{"compound": "CoNi2Cu", "space_group": "P4/mmm", "method": "optPBE-vdW", "remark": "without LO-TO splitting", "maximum zone-center phonon frequency (no LO-TO splitting) [cm⁻¹]": 276}